First-principles data

According to r2SCAN+U shifted to the HSE06 gap, tetragonal V4Cs2O9 (I-42d, #122) has an ordinary refractive index at 589 nm of 1.86 and an index of refraction along c at a wavelength of 589 nm of 2.00.
According to r2SCAN shifted to the HSE06 gap, monoclinic AmRa2F8 (C2/m, #12) has a n (E ∥ b, λ = 589 nm) of 1.61, a refractive index n for 589 nm light polarised at 3° to the c axis of 1.64 and a principal refractive index at 589 nm (axis close to the bc-plane normal) of 1.65.
According to r2SCAN+rVV10 shifted to the HSE06 gap, PaNI (R-3m) has an ordinary refractive index at 589 nm of 2.33 and an index of refraction along c at a wavelength of 589 nm of 2.50.
At the r2SCAN+U+rVV10 shifted to the HSE06 gap level, Rb2WBr4Cl2 (C2/m) shows a refractive index at 589 nm in a direction 23° from the a axis of 2.11, a refractive index at 589 nm in a direction 21° from the b axis of 2.16 and a refractive index n for 589 nm light polarised at 11° to the c axis of 2.21.
At the r2SCAN shifted to the HSE06 gap level, rhombohedral W3Y2Ba6O18 (R-3m, #166) shows an ordinary refractive index at 589 nm of 2.15 and an index of refraction along c at a wavelength of 589 nm of 2.10.
At the r2SCAN+rVV10 shifted to the HSE06 gap level, rhombohedral BiLiNa2Br6 (R3, #146) shows an ordinary refractive index at 589 nm of 2.06 and an index of refraction along c at a wavelength of 589 nm of 2.01.
According to r2SCAN+rVV10 shifted to the HSE06 gap, triclinic C16H16O3 (P-1, #2) has a refractive index at 589 nm in a direction 34° from the a axis of 1.66, a refractive index n for 589 nm light polarised at 28° to the c axis of 1.81 and a refractive index at 589 nm in a direction 31° from the b axis of 1.86.
At the r2SCAN+rVV10 shifted to the HSE06 gap level, orthorhombic BiCs5O4F2 (Amm2, #38) shows a refractive index at 589 nm for light polarized along a of 1.74, a n (E ∥ b, λ = 589 nm) of 1.73 and an index of refraction along c at a wavelength of 589 nm of 1.74.
According to r2SCAN shifted to the HSE06 gap, NASICON-type LiZr2P3O12 (R-3c, #167) has an ordinary refractive index at 589 nm of 1.68 and an index of refraction along c at a wavelength of 589 nm of 1.69.
According to r2SCAN+rVV10 shifted to the HSE06 gap, TbTmH2Br4 (P-6m2) has an ordinary refractive index at 589 nm of 2.18 and an index of refraction along c at a wavelength of 589 nm of 2.10.
At the r2SCAN shifted to the HSE06 gap level, rhombohedral ZrBaF6 (R-3, #148) shows an ordinary refractive index at 589 nm of 1.54 and an index of refraction along c at a wavelength of 589 nm of 1.58.
According to r2SCAN+rVV10 shifted to the HSE06 gap, monoclinic NaH3 (C2/m, #12) has a n (E ∥ b, λ = 589 nm) of 1.45, a refractive index at 589 nm in a direction 34° from the a axis of 1.48 and a refractive index n for 589 nm light polarised at 47° to the c axis of 1.55.
According to r2SCAN shifted to the HSE06 gap + spin-orbit coupling, orthorhombic Pb4RaS5 (Immm, #71) has a refractive index at 589 nm for light polarized along a of 4.28, a n (E ∥ b, λ = 589 nm) of 4.52 and an index of refraction along c at a wavelength of 589 nm of 4.10.
At the r2SCAN shifted to the HSE06 gap level, FrIF6 (R-3) shows an ordinary refractive index at 589 nm of 1.68 and an index of refraction along c at a wavelength of 589 nm of 1.69.
At the r2SCAN+rVV10 shifted to the HSE06 gap level, orthorhombic ZrGeTe3 (Pnma, #62) shows a refractive index at 589 nm for light polarized along a of 4.39, a n (E ∥ b, λ = 589 nm) of 3.23 and an index of refraction along c at a wavelength of 589 nm of 4.29.
At the r2SCAN+rVV10 shifted to the HSE06 gap level, rhombohedral NbHSe2 (R3m, #160) shows an ordinary refractive index at 589 nm of 3.91 and an index of refraction along c at a wavelength of 589 nm of 3.42.